Relaxed structures from a DFT study of N on O's site in a stack of amorphous HfO2 between TiN(001) electrodes

They can include metastable forms and reference structures, such as a clean host or a free molecule. Learned potentials proposed many of the starting structures, and made any amorphous part.

A periodic cell (Hf53N66O105Ti65), relaxed in r2SCAN:
289
Lattice="10.79 0 0 0 10.79 0 -0.3902 -0.1193 27.2244" pbc="T T T"
Ti 2.411 0.716 0.037
Ti 1.629 4.919 0.047
Ti 5.706 5.716 0.021
N 1.158 6.936 0.029
Ti 3.251 7.339 0.043
N 0.332 0.311 0.057
N 4.487 1.159 0.051
Ti 6.544 1.674 0.062
N 8.635 1.988 0.063
Ti 10.704 2.309 0.083
Ti 8.167 4.066 0.054
N 7.781 6.148 0.05
Ti 9.86 6.551 0.079
Ti 7.326 8.139 0.058
Ti 0.763 9.039 0.095
Ti 4.876 9.879 0.07
Ti 9.081 10.77 0.103
N 2.408 0.738 2.126
Ti 4.483 1.153 2.125
N 6.551 1.58 2.131
Ti 8.63 1.99 2.146
N 10.711 2.395 2.121
Ti 2.011 2.803 2.098
N 4.064 3.233 2.086
Ti 6.127 3.639 2.091
N 8.208 4.064 2.122
Ti 10.3 4.48 2.087
N 1.581 4.879 2.106
Ti 3.632 5.309 2.087
N 5.717 5.72 2.089
Ti 7.791 6.142 2.139
N 9.871 6.548 2.136
Ti 1.162 6.947 2.137
N 3.237 7.374 2.11
Ti 5.319 7.797 2.127
N 7.378 8.216 2.116
Ti 9.451 8.615 2.079
N 0.748 9.036 2.149
Ti 2.827 9.45 2.057
N 4.89 9.872 2.134
Ti 6.952 10.31 2.069
N 9.046 10.709 2.143
Ti 0.333 0.333 2.156
N 4.476 1.162 4.244
Ti 6.555 1.564 4.248
N 8.629 1.987 4.244
Ti 10.703 2.401 4.215
N 1.989 2.818 4.221
Ti 4.061 3.241 4.217
N 6.134 3.65 4.211
Ti 8.212 4.061 4.224
N 10.292 4.477 4.22
Ti 1.587 4.889 4.208
N 3.646 5.307 4.222
Ti 5.71 5.725 4.219
N 7.801 6.14 4.231
Ti 9.879 6.558 4.246
N 1.161 6.968 4.227
Ti 3.231 7.394 4.225
N 5.313 7.8 4.215
Ti 7.394 8.23 4.234
N 9.461 8.63 4.24
Ti 0.746 9.053 4.239
N 2.822 9.461 4.236
Ti 4.893 9.871 4.242
N 6.969 10.29 4.232
N 0.331 0.33 4.261
Ti 2.408 0.734 4.261
Ti 9.043 10.699 4.263
N 6.554 1.571 6.347
Ti 8.623 1.995 6.346
Ti 1.969 2.819 6.341
N 4.056 3.238 6.33
Ti 6.137 3.64 6.318
N 8.216 4.058 6.329
Ti 10.306 4.482 6.33
N 5.726 5.727 6.305
Ti 7.809 6.131 6.337
Ti 1.146 6.976 6.313
N 3.238 7.39 6.321
Ti 5.33 7.814 6.302
N 7.401 8.217 6.339
N 0.745 9.056 6.349
N 4.897 9.885 6.35
Ti 0.327 0.347 6.367
N 2.393 0.764 6.363
Ti 4.466 1.186 6.382
N 10.696 2.408 6.374
N 1.574 4.899 6.365
Ti 3.654 5.295 6.371
N 9.883 6.551 6.35
Ti 9.482 8.625 6.38
Ti 2.814 9.481 6.411
Ti 6.972 10.284 6.379
N 9.045 10.705 6.384
Ti 3.247 7.365 8.317
Ti 2.341 0.814 8.423
Ti 6.563 1.557 8.403
N 1.963 2.845 8.448
Ti 4.063 3.314 8.397
N 6.137 3.645 8.37
Ti 8.209 3.997 8.387
N 10.297 4.48 8.423
Ti 5.719 5.752 8.36
Ti 9.966 6.525 8.427
N 1.173 6.99 8.419
N 5.324 7.814 8.399
Ti 7.397 8.247 8.397
Ti 0.729 9.028 8.4
Ti 4.949 9.827 8.396
N 0.327 0.355 8.537
N 4.455 1.204 8.548
N 8.591 1.978 8.516
Ti -0.106 2.462 8.529
Ti 1.534 4.895 8.502
N 3.649 5.349 8.538
N 7.813 6.123 8.467
N 9.501 8.625 8.539
N 2.838 9.447 8.53
Ti 9.035 10.719 8.47
N 6.97 10.261 8.553
O 8.213 4.066 10.427
O 5.739 5.755 10.402
O 10.408 2.315 10.495
O 9.826 6.511 10.545
O 7.643 8.156 10.47
O 0.762 9.259 10.519
O 2.443 0.629 10.605
O 6.541 1.315 10.572
O 4.088 3.37 10.563
O 1.683 5.16 10.567
Hf 7.698 5.991 10.623
O 4.809 10.082 10.623
Hf 4.448 1.448 10.738
Hf 2.847 9.301 10.667
O 9.009 10.654 10.666
Hf 3.772 5.364 10.766
O 3.447 7.422 11.021
Hf 0.316 0.616 11.248
Hf 8.333 2.225 11.22
Hf 9.724 8.512 11.16
Hf 6.789 9.9 11.275
Hf 0.55 5.588 12.158
O 5.74 8.494 12.518
O 8.34 9.037 12.637
O 7.245 3.06 12.703
O 7.651 6.136 12.668
O 1.317 1.432 12.809
O 9.589 1.529 12.752
O 4.177 1.691 12.785
O 4.286 5.505 12.821
O 10.433 7.404 12.753
O 2.718 9.362 12.783
O -0.088 9.932 12.799
O 6.962 0.269 12.961
O 9.999 4.332 13.01
O 1.893 6.789 13.297
Hf 3.998 7.574 13.258
N 1.927 4.284 13.389
Hf 2.817 0.485 13.781
Hf 3.916 3.681 13.8
Hf 7.787 4.485 13.85
Hf 7.215 7.785 13.822
Hf 8.975 10.673 13.82
Hf 0.448 2.927 14.018
Hf 0.805 8.456 14.116
O 5.478 7.249 14.691
Hf 6.116 0.674 14.825
O 4.426 10.247 14.759
O 2.482 2.178 14.895
O 6.141 4.703 14.955
O 7.402 9.418 15.022
O 8.054 1.21 15.138
O 2.901 7.808 15.139
O 5.036 2.297 15.196
Hf 1.957 5.736 15.179
O 1.757 10.11 15.165
O 9.949 9.54 15.307
O 8.859 3.877 15.43
O 8.103 6.518 15.36
O -0.088 1.517 15.502
O 0.518 4.441 15.626
O 3.517 4.521 15.617
O 0.247 6.994 15.569
Hf 6.139 6.155 16.35
Hf 9.725 5.485 16.429
Hf 3.684 9.311 16.43
Hf 3.543 2.557 16.649
Hf 0.412 10.62 16.641
Hf 9.024 2.27 16.662
O 6.274 -0.043 16.773
Hf 8.031 9.576 16.965
O 3.239 0.609 17.078
O 4.756 7.696 17.126
O 9.326 0.387 17.401
O 7.364 2.383 17.708
O 7.634 5.254 17.691
O 2.011 6.306 17.658
O 1.965 9.246 17.722
O 10.136 3.595 17.779
O 5.01 5.149 17.812
O 7.234 7.859 17.87
O 2.361 3.509 18.028
O 10.149 9.073 17.976
O 4.943 2.452 18.072
O 0.986 1.041 18.167
O 10.019 6.414 18.256
Hf 0.82 7.679 18.536
O 4.488 9.847 18.464
Hf 5.979 0.782 18.708
Hf 6.378 3.821 18.699
Hf 3.232 5.222 18.861
O 7.6 10.381 18.892
Hf 5.363 8.07 19.048
Hf 2.675 0.072 19.058
Hf 0.662 2.848 19.146
Hf 8.289 6.499 19.401
Hf 9.555 10.356 19.586
O 9.733 1.568 19.828
O 3.773 7.024 19.922
O 6.819 2.088 20.115
O 6.37 6.625 20.11
O 0.725 10.016 20.133
O 4.429 0.979 20.204
O 4.68 4.2 20.229
O 7.609 4.524 20.235
O 8.669 8.455 20.198
O 1.961 1.616 20.436
O 2.054 4.366 20.393
O 1.136 7.074 20.418
O 10.343 3.788 20.597
O 5.95 9.329 20.609
O 3.067 9.62 20.771
Hf 8.527 2.788 20.882
O 9.353 6.221 21.195
Hf 3.436 2.845 21.452
Hf 0.451 5.342 21.509
Hf 5.734 5.346 21.662
Hf 1.516 -0.024 21.844
Hf 2.791 7.623 21.758
Hf 7.659 9.053 21.828
Hf 4.716 10.433 21.817
O 9.077 10.598 21.816
O 3.298 0.951 22.57
O 4.972 3.489 22.696
O 4.17 6.163 22.661
O 6.655 7.238 22.658
O 8.415 2.358 22.797
O 1.718 6.229 22.839
O 4.264 8.659 22.795
O 2.223 3.546 22.935
O 1.711 9.105 22.93
O 7.083 4.77 23.005
O 6.445 10.369 22.959
O 0.548 1.214 23.052
O 10.079 4.8 23.128
Hf 8.544 6.188 23.058
O 8.993 8.193 23.105
Hf 9.44 0.97 23.583
Hf 2.959 5.232 24.293
Hf 5.187 7.55 24.292
Hf 1.729 2.38 24.633
Hf 5.939 3.594 24.579
O 5.132 5.551 24.987
O 3.091 7.253 24.995
Hf 2.339 9.273 24.95
O 8.573 10.517 24.968
O 6.121 1.617 25.076
O 10.366 2.299 25.064
O 3.616 3.304 25.093
Hf 9.85 4.307 25.099
O 9.261 6.387 25.058
O 6.949 8.283 25.126
Hf 9.218 8.467 25.11
O 4.553 9.545 25.131
Hf 6.403 10.449 25.058
O 2.135 0.504 25.168
O 7.863 3.898 25.241
O 1.203 4.548 25.151
O 0.349 8.936 25.219
N 1.614 2.643 27.084
N 5.735 3.563 27.068
N 2.44 9.301 27.131
Ti 3.683 3.098 27.198
N 9.909 4.34 27.206
N 3.249 5.185 27.177
N 4.927 7.66 27.2
N 9.047 8.522 27.216
N 6.572 10.215 27.178

A periodic cell (Hf53N66O105Ti65), relaxed in r2SCAN:
289
Lattice="10.79 0 0 0 10.79 0 -0.3902 -0.1193 27.2244" pbc="T T T"
Ti 2.389 0.681 0.036
N 4.47 1.117 0.045
Ti 8.164 4.019 0.042
Ti 1.602 4.879 0.032
Ti 5.698 5.675 0.01
N 7.765 6.105 0.042
N 1.139 6.895 0.017
Ti 3.236 7.296 0.04
N 0.314 0.273 0.054
Ti 6.524 1.635 0.058
N 8.617 1.949 0.051
Ti 10.683 2.281 0.064
Ti 9.838 6.501 0.071
Ti 7.308 8.096 0.055
Ti 0.748 8.989 0.093
Ti 4.865 9.842 0.067
Ti 9.066 10.74 0.103
Ti 2.799 9.401 2.049
Ti 0.308 0.284 2.145
N 2.385 0.691 2.115
Ti 4.463 1.108 2.125
N 6.531 1.533 2.128
Ti 8.607 1.945 2.139
N 10.686 2.349 2.109
Ti 1.984 2.756 2.089
N 4.043 3.186 2.07
Ti 6.109 3.592 2.077
N 8.185 4.019 2.122
Ti 10.272 4.434 2.06
N 1.557 4.832 2.091
Ti 3.612 5.259 2.08
N 5.695 5.673 2.083
Ti 7.769 6.091 2.133
N 9.847 6.499 2.13
Ti 1.136 6.898 2.126
N 3.214 7.325 2.097
Ti 5.296 7.747 2.117
N 7.355 8.166 2.113
Ti 9.428 8.566 2.078
N 0.723 8.988 2.144
N 4.867 9.822 2.126
Ti 6.933 10.262 2.061
N 9.023 10.661 2.135
N 0.301 0.273 4.24
Ti 2.377 0.677 4.241
N 4.45 1.104 4.231
Ti 6.531 1.51 4.242
N 8.599 1.934 4.232
Ti 10.668 2.354 4.216
N 1.962 2.764 4.194
Ti 4.042 3.188 4.199
N 6.106 3.596 4.203
Ti 8.181 4.009 4.23
N 10.259 4.425 4.216
Ti 1.55 4.832 4.2
N 3.619 5.252 4.192
Ti 5.684 5.67 4.21
N 7.768 6.084 4.235
Ti 9.844 6.495 4.245
N 1.131 6.912 4.212
Ti 3.203 7.334 4.21
N 5.281 7.743 4.212
Ti 7.36 8.174 4.232
N 9.429 8.575 4.227
Ti 0.714 8.994 4.233
N 2.794 9.403 4.223
Ti 4.868 9.815 4.233
N 6.938 10.235 4.227
Ti 9.011 10.643 4.245
Ti 0.3 0.283 6.342
N 2.364 0.688 6.337
Ti 4.428 1.104 6.347
N 6.517 1.509 6.338
Ti 8.588 1.934 6.327
N 10.665 2.349 6.328
Ti 1.949 2.75 6.292
N 4.028 3.177 6.314
Ti 6.112 3.58 6.316
N 8.176 4 6.34
N 1.539 4.837 6.314
Ti 3.613 5.249 6.313
N 5.683 5.663 6.314
N 9.839 6.497 6.339
Ti 1.112 6.92 6.293
N 3.2 7.323 6.318
Ti 5.283 7.75 6.306
N 7.356 8.157 6.333
N 0.71 8.992 6.336
N 4.862 9.816 6.343
Ti 10.254 4.431 6.361
Ti 7.757 6.074 6.353
Ti 9.436 8.557 6.356
Ti 2.795 9.401 6.389
Ti 6.927 10.222 6.38
N 9.009 10.642 6.363
Ti 2.309 0.745 8.383
Ti 6.534 1.5 8.391
Ti 10.655 2.364 8.409
N 1.952 2.766 8.358
Ti 4.034 3.241 8.387
N 6.104 3.573 8.389
Ti 8.128 3.923 8.38
Ti 1.587 4.838 8.396
Ti 5.592 5.659 8.383
Ti 9.906 6.512 8.391
N 1.116 6.917 8.387
Ti 3.189 7.249 8.385
N 5.277 7.739 8.398
Ti 7.36 8.181 8.384
Ti 0.686 8.966 8.386
Ti 4.896 9.755 8.402
N 0.293 0.301 8.54
N 4.405 1.127 8.527
N 8.576 1.925 8.468
N 10.255 4.439 8.517
N 3.596 5.243 8.484
N 7.724 6.052 8.505
N 9.448 8.549 8.491
N 2.792 9.369 8.506
Ti 9.011 10.664 8.47
N 6.927 10.199 8.584
O -0.093 2.469 10.408
O 6.393 1.326 10.522
O 4.041 3.279 10.468
O 1.593 4.92 10.461
O 5.549 5.595 10.476
O 7.587 8.118 10.504
O 0.726 9.125 10.528
O 4.773 9.977 10.546
O 9.092 10.488 10.499
O 2.348 0.529 10.559
Hf 7.446 6.021 10.647
O 9.694 6.45 10.55
O 3.203 7.212 10.585
O 8.261 4.057 10.661
Hf 2.811 9.136 10.665
Hf 4.247 1.35 10.777
Hf 10.484 4.483 10.817
Hf 0.202 0.63 11.149
Hf 3.521 5.203 11.158
Hf 9.686 8.484 11.201
Hf 6.779 9.93 11.194
Hf 7.687 2.325 11.675
O 9.357 1.531 12.405
O 8.347 9.386 12.542
O 5.917 8.667 12.635
O 1.291 1.527 12.707
O 7.54 6.212 12.687
O 2.952 9.335 12.691
O 6.993 0.602 12.795
O 4.312 1.159 12.804
O 10.406 4.173 12.765
O -0.013 10.018 12.81
N 2.867 4.066 12.895
O 6.66 3.463 12.97
O 4.51 6.037 13.027
O 9.854 7.543 13.062
Hf 2.635 0.385 13.709
Hf 1.215 3.346 13.746
Hf 4.245 7.939 13.675
O 1.99 7.103 13.81
Hf 7.615 7.955 13.793
Hf 9.046 0.171 13.898
Hf 4.611 4.129 13.976
Hf 7.809 4.78 14.078
Hf 0.462 8.383 14.176
Hf 5.97 0.69 14.572
O 4.387 10.153 14.735
O 7.436 9.785 14.848
O 7.856 1.491 15.039
O 2.326 1.999 14.998
O 5.965 7.614 14.961
O 5.027 2.384 15.139
O 1.665 9.922 15.089
O 10.452 1.266 15.225
O 6.21 4.96 15.175
O 9.063 3.98 15.349
O 8.392 6.477 15.265
O 0.79 4.702 15.372
O 9.796 9.487 15.366
O 3.531 4.558 15.63
Hf 2.223 6.172 15.604
O 3.534 7.773 15.627
O 0.403 7.186 15.984
Hf 9.051 2.305 16.497
Hf 9.965 5.478 16.458
Hf 0.428 10.647 16.537
Hf 3.526 2.574 16.562
Hf 6.378 6.504 16.625
Hf 4.088 9.489 16.645
O 6.073 10.713 16.697
Hf 8.002 9.714 16.86
O 3.265 0.628 17.082
O 9.348 0.458 17.361
O 7.438 2.472 17.627
O 10.298 3.61 17.596
O 5.147 7.926 17.58
O 7.744 7.864 17.56
O 7.754 5.304 17.729
O 5.093 5.267 17.825
O 2.192 6.366 17.753
O 2.227 9.214 17.849
O 4.967 2.506 18.02
O 2.401 3.523 18.009
O 10.341 9.199 17.964
O 0.988 1.06 18.095
O 10.16 6.383 18.357
Hf 6.437 3.882 18.632
Hf 0.889 7.761 18.551
O 4.575 10.089 18.639
Hf 6 0.869 18.721
O 7.613 10.446 18.786
Hf 3.331 5.139 18.905
Hf 2.66 0.111 19.059
Hf 0.685 2.874 19.118
Hf 8.357 6.628 19.362
Hf 5.019 8.248 19.524
Hf 9.605 10.437 19.49
O 9.77 1.644 19.834
O 6.898 2.19 20.046
O 6.391 6.848 20.017
O 3.707 6.866 20.149
O 8.737 8.572 20.136
O 0.784 10.068 20.134
O 4.722 4.204 20.225
O 7.532 4.651 20.264
O 4.521 1.13 20.377
O 1.97 1.633 20.424
O 10.294 3.932 20.42
O 2.045 4.343 20.392
O 1.133 7.156 20.477
O 6.06 9.525 20.683
O 3.211 9.574 20.731
Hf 8.549 2.903 20.872
O 9.342 6.31 21.19
Hf 3.485 2.839 21.453
Hf 0.426 5.397 21.454
Hf 5.776 5.397 21.63
Hf 7.754 9.115 21.823
O 9.129 10.633 21.808
Hf 1.536 0.002 21.864
Hf 2.739 7.591 21.894
Hf 4.76 10.507 21.932
O 3.265 0.943 22.624
O 6.675 7.238 22.604
O 4.994 3.497 22.691
O 4.188 6.138 22.727
O 8.414 2.373 22.756
O 4.332 8.637 22.754
O 1.687 6.163 22.866
O 1.736 9.128 22.941
O 0.528 1.21 23.037
O 2.256 3.509 22.955
O 7.075 4.787 22.999
Hf 8.537 6.205 23.05
O 6.517 10.4 23.001
O 10.045 4.774 23.059
O 9.02 8.208 23.111
Hf 9.414 0.981 23.577
Hf 2.976 5.176 24.313
Hf 5.18 7.52 24.294
Hf 1.723 2.357 24.628
Hf 5.941 3.571 24.58
O 10.351 2.279 25.046
O 5.138 5.517 25.016
O 9.257 6.365 25.039
O 3.087 7.236 24.962
Hf 2.328 9.256 24.997
O 8.582 10.502 24.976
O 6.108 1.588 25.068
O 3.619 3.264 25.1
Hf 9.844 4.295 25.07
O 1.19 4.51 25.138
O 6.949 8.246 25.114
Hf 9.212 8.453 25.122
O 4.548 9.525 25.109
Hf 6.414 10.419 25.085
O 2.109 0.478 25.171
O 7.86 3.859 25.223
O 0.344 8.895 25.215
N 1.597 2.605 27.071
N 5.722 3.523 27.065
N 2.426 9.264 27.142
Ti 3.665 3.054 27.196
N 9.891 4.299 27.184
N 3.23 5.146 27.159
N 4.911 7.621 27.183
N 9.029 8.482 27.22
N 6.559 10.171 27.19

A periodic cell (Hf53N65O106Ti65), relaxed in r2SCAN:
289
Lattice="10.79 0 0 0 10.79 0 -0.3902 -0.1193 27.2244" pbc="T T T"
Ti 2.41 0.711 0.039
N 4.488 1.161 0.05
Ti 5.706 5.72 0.028
N 1.157 6.94 0.032
Ti 3.247 7.344 0.043
N 0.331 0.315 0.059
Ti 6.548 1.68 0.067
N 8.636 1.992 0.065
Ti 10.7 2.315 0.085
Ti 8.172 4.071 0.06
Ti 1.628 4.926 0.054
N 7.783 6.153 0.05
Ti 9.86 6.557 0.084
Ti 7.327 8.141 0.06
Ti 0.763 9.039 0.097
Ti 4.873 9.881 0.076
Ti 9.083 10.774 0.111
N 2.414 0.739 2.128
Ti 4.49 1.154 2.126
N 6.558 1.582 2.139
Ti 8.637 1.991 2.147
N 10.716 2.397 2.129
Ti 2.013 2.803 2.096
N 4.07 3.234 2.09
Ti 6.136 3.639 2.094
N 8.214 4.066 2.133
Ti 10.304 4.478 2.091
N 1.586 4.88 2.109
Ti 3.639 5.308 2.093
N 5.723 5.721 2.093
Ti 7.797 6.143 2.139
N 9.876 6.55 2.14
Ti 1.165 6.948 2.141
N 3.243 7.375 2.11
Ti 5.326 7.8 2.129
N 7.384 8.218 2.12
Ti 9.455 8.62 2.08
N 0.753 9.039 2.15
Ti 2.832 9.454 2.057
N 4.896 9.874 2.137
Ti 6.959 10.313 2.074
Ti 0.337 0.336 2.16
N 9.052 10.712 2.151
N 4.49 1.161 4.248
Ti 10.716 2.401 4.233
N 2.002 2.817 4.222
Ti 4.073 3.238 4.221
N 6.146 3.649 4.219
Ti 8.224 4.061 4.235
N 10.303 4.478 4.227
Ti 1.596 4.889 4.205
N 3.658 5.306 4.225
Ti 5.724 5.723 4.22
N 7.812 6.139 4.237
N 1.172 6.968 4.227
Ti 3.243 7.395 4.225
N 5.325 7.799 4.217
Ti 7.406 8.23 4.24
N 9.474 8.63 4.242
Ti 0.758 9.054 4.239
N 2.836 9.461 4.236
Ti 4.907 9.871 4.239
N 6.982 10.29 4.239
N 0.345 0.329 4.266
Ti 2.422 0.731 4.262
Ti 6.571 1.565 4.26
N 8.642 1.988 4.263
Ti 9.887 6.558 4.253
Ti 9.056 10.699 4.277
Ti 1.991 2.82 6.344
N 4.077 3.233 6.337
Ti 6.156 3.64 6.332
N 8.233 4.057 6.34
Ti 10.321 4.483 6.341
N 5.742 5.723 6.31
Ti 1.162 6.972 6.305
N 3.256 7.386 6.313
Ti 5.35 7.81 6.302
N 7.419 8.215 6.341
N 0.764 9.052 6.347
Ti 0.349 0.341 6.377
N 2.417 0.763 6.361
Ti 4.491 1.185 6.388
N 6.574 1.57 6.354
Ti 8.642 1.997 6.389
N -0.072 2.407 6.378
N 1.592 4.897 6.367
Ti 3.675 5.285 6.366
Ti 7.82 6.123 6.354
N 9.897 6.55 6.354
Ti 9.501 8.625 6.385
Ti 2.833 9.479 6.412
N 4.918 9.883 6.351
Ti 6.992 10.283 6.389
N 9.065 10.704 6.386
Ti 3.268 7.353 8.284
Ti 2.401 0.791 8.418
Ti 6.558 1.553 8.406
Ti 4.07 3.306 8.409
N 6.152 3.645 8.385
Ti 8.221 4.012 8.395
N 10.316 4.482 8.445
Ti 5.726 5.744 8.37
Ti 9.984 6.524 8.429
N 1.196 6.989 8.405
N 5.34 7.806 8.403
Ti 7.412 8.238 8.396
Ti 0.765 9.015 8.397
Ti 4.977 9.821 8.398
Ti -0.037 2.478 8.483
N 1.997 2.845 8.452
Ti 1.56 4.913 8.512
N 7.827 6.119 8.478
N 2.873 9.428 8.542
Ti 9.065 10.691 8.458
N 0.371 0.346 8.558
N 4.483 1.193 8.568
N 8.613 1.977 8.615
N 3.667 5.35 8.561
N 9.529 8.622 8.554
N 6.997 10.255 8.571
O 5.739 5.766 10.418
O 10.53 2.306 10.479
O 8.175 4.033 10.546
O 7.668 8.161 10.482
O 0.819 9.218 10.502
O 2.515 0.59 10.614
O 6.577 1.319 10.584
O 4.103 3.351 10.603
O 1.713 5.262 10.554
Hf 7.705 5.993 10.611
O 9.831 6.506 10.569
O 4.851 10.058 10.635
O 9.075 10.677 10.634
Hf 2.911 9.255 10.669
Hf 4.503 1.441 10.781
Hf 3.785 5.339 10.818
Hf 8.507 2.125 10.934
Hf 0.445 0.562 11.143
O 3.49 7.41 11.189
Hf 9.752 8.521 11.151
Hf 6.831 9.9 11.263
Hf 0.539 5.575 12.161
O 5.79 8.534 12.577
O 8.405 9.084 12.638
O 9.496 1.689 12.743
O 7.658 6.196 12.657
O -0.056 10.01 12.709
O 1.323 1.395 12.764
O 10.52 7.456 12.751
O 2.623 9.323 12.819
O 7.058 0.304 12.913
O 4.369 1.527 12.867
O 4.31 5.511 12.871
O 6.626 3.361 12.978
O 1.619 4.073 12.971
O 9.847 4.41 12.984
Hf 4.052 7.576 13.321
O 1.855 6.625 13.526
Hf 2.801 0.591 13.834
Hf 7.925 4.569 13.83
Hf 7.304 7.826 13.82
Hf 9.057 -0.009 13.867
Hf 0.364 2.904 13.908
Hf 4.877 3.793 13.907
Hf 0.935 8.569 13.985
Hf 6.049 0.617 14.65
O 5.585 7.229 14.71
O 4.411 10.18 14.68
O 2.226 2.105 15.005
O 7.482 9.468 15.029
O 7.901 1.228 15.142
O 6.199 4.72 15.089
O 10.123 9.394 15.119
O 2.988 7.852 15.173
O 1.84 10.144 15.228
O 10.47 1.289 15.299
O 4.999 2.224 15.275
O 8.198 6.426 15.291
O 8.915 3.785 15.384
O 0.565 4.54 15.431
O 3.53 4.478 15.482
Hf 2.069 5.885 15.509
O 0.351 7.005 16.132
Hf 9.756 5.373 16.481
Hf 6.221 6.28 16.456
Hf 3.778 9.409 16.467
Hf 8.958 2.182 16.628
Hf 3.406 2.628 16.582
Hf 0.341 10.474 16.593
O 6.03 10.636 16.71
Hf 7.787 9.607 17.041
O 4.853 7.785 17.114
O 3.414 0.659 17.192
O 9.23 0.256 17.318
O 7.268 2.363 17.61
O 2.307 6.303 17.603
O 10.146 3.543 17.661
O 7.688 5.228 17.665
O 1.949 9.25 17.698
O 5.069 5.295 17.87
O 7.252 7.778 17.858
O 0.976 1.04 18.006
O 2.269 3.593 17.989
O 10.136 9.013 17.992
O 4.84 2.644 18.06
Hf 0.803 7.548 18.276
O 10.049 6.214 18.372
Hf 5.772 0.865 18.595
O 4.422 9.781 18.563
Hf 6.396 3.844 18.675
O 7.415 10.438 18.878
Hf 2.599 0.037 19.045
Hf 3.29 5.165 18.962
Hf 0.636 2.797 19.095
Hf 5.327 8.019 19.111
Hf 8.315 6.475 19.43
Hf 9.493 10.306 19.569
O 9.652 1.55 19.656
O 6.753 2.123 20.023
O 3.802 6.983 19.986
O 6.398 6.579 20.139
O 0.638 10.129 20.134
O 4.392 0.975 20.189
O 7.686 4.499 20.19
O 8.582 8.477 20.184
O 4.708 4.205 20.256
O 1.173 6.999 20.26
O 1.925 1.617 20.381
O 2.085 4.314 20.438
O 10.342 3.729 20.564
O 5.892 9.234 20.671
Hf 8.492 2.732 20.814
O 2.988 9.618 20.775
O 9.365 6.25 21.203
Hf 3.41 2.838 21.482
Hf 0.43 5.323 21.46
Hf 5.692 5.377 21.708
Hf 2.712 7.629 21.742
Hf 1.467 -0.011 21.849
Hf 4.669 10.409 21.804
O 9.01 10.637 21.774
Hf 7.616 9.067 21.858
O 3.258 0.954 22.547
O 8.37 2.373 22.748
O 4.934 3.518 22.721
O 4.12 6.184 22.678
O 6.612 7.248 22.691
O 1.663 6.227 22.801
O 4.169 8.678 22.829
O 1.625 9.104 22.917
O 0.501 1.235 23.042
O 2.202 3.535 22.963
O 7.068 4.782 23.003
O 6.388 10.378 22.956
O 10.062 4.797 23.11
Hf 8.535 6.187 23.063
O 8.969 8.202 23.098
Hf 9.4 1.017 23.582
Hf 2.946 5.227 24.289
Hf 5.156 7.563 24.31
Hf 5.934 3.603 24.602
Hf 1.712 2.386 24.671
Hf 2.326 9.27 24.933
O 8.556 10.525 24.943
O 5.116 5.562 24.988
O 9.254 6.398 25.049
O 3.059 7.247 25.002
O 6.122 1.625 25.073
O 10.34 2.312 25.062
O 3.603 3.315 25.106
Hf 9.849 4.33 25.1
O 6.937 8.295 25.129
Hf 9.208 8.481 25.109
O 4.541 9.548 25.144
Hf 6.389 10.454 25.069
O 2.123 0.501 25.151
O 7.862 3.907 25.237
O 1.191 4.57 25.156
O 0.34 8.934 25.224
N 1.612 2.643 27.069
N 5.736 3.568 27.063
N 2.437 9.301 27.12
Ti 3.684 3.097 27.204
N 9.909 4.345 27.209
N 3.249 5.189 27.186
N 4.926 7.662 27.195
N 9.046 8.528 27.214
N 6.572 10.219 27.183
